First-principles data

[r2SCAN on HSE06 geometries] c-Si, hydrogen at an interstitial site next to iron at an interstitial site, charge 0, spin 3/2, about Cs symmetry, nucleus: Si with 4 Si at 2.36 to 2.39 Å and 1 Fe at 2.88 Å, 2.88 Å from the atom with the most spin, mean of 2 alike (remark: the isotropic part lacks core polarization): A_iso(²⁹Si) = -9.22 MHz, axial component b of the ²⁹Si hyperfine tensor (A∥ = a + 2b) = -0.52 MHz